Formula  Symmetry  Functional  Result
Ta₂MoC₃  C2/m, monoclinic  r2SCAN  average distance from Mo to its 6 nearest neighbors 2.226 angstrom
ZrMoTi₆S₁₆  Immm, orthorhombic  PBE  average distance from Mo to its 6 nearest neighbors 2.419 angstrom
NbMoWReS₈  Pmm2, orthorhombic  r2SCAN+D3(BJ)  average distance from Mo to its 6 nearest neighbors 2.412 angstrom
W₂HfMoS₄Se₄  Pm, monoclinic  r2SCAN+D3(BJ)  average distance from Mo to its 6 nearest neighbors 2.508 angstrom; average distance from Hf to its 6 nearest neighbors 2.556 angstrom